Simulation summary

Within DFT-HSE06, a N–Ti defect pair (N_O–Ti_Hf) in monoclinic HfO2 (charge 0, spin 1/2, on the O site with 3 Hf at a mean 2.08 Å, about C1 symmetry, nucleus: Hf with 6 O at 2.02 to 2.27 Å and 1 N at 2.22 Å, 2.22 Å from the atom with the most spin) (remark: hardly checked against measurements for such a metal; this charge is never the stable one; the isotropic part lacks core polarization) is found to have a smallest-magnitude principal value of the ¹⁷⁷Hf hyperfine tensor of -15.4 MHz, a ¹⁷⁷Hf A-tensor eigenvalue of intermediate magnitude of -15.9 MHz and a principal component of A(¹⁷⁷Hf) with the largest absolute value of -17.3 MHz.